Computed values

We ran LDA on GaIn5As2P2Sb2 (C2) and found that its In5GaP4Sb2–In5GaAs4Sb2 mixing energy (C222 endmembers as reference) is 0.196 meV per atom.